With r2SCAN+rVV10//rev-vdW-DF2, we obtain for the reaction Ru(cyclo[C(C(CH3)2)CHCHC(CH3)CHCH])(chd)* → Ru(chd)* + cyclo[C(C(CH3)2)CHCHC(CH3)CHCH]* on Ru(0001) (chd: 1,3-cyclohexadiene) (remark: this method puts whole depositions too far uphill; a bond is so stretched that an adsorbate may be little more than its pieces) a ΔEr (each adsorbed species calculated separately) of -1.06 eV.
Calculations on the reaction AlH(N(CH3)3)* → Al(N(CH3)3)* + H* on Mo(110) with rev-vdW-DF2 (remark: this method puts whole depositions too far uphill) yield a ΔEr (each adsorbed species calculated separately) of -0.20 eV.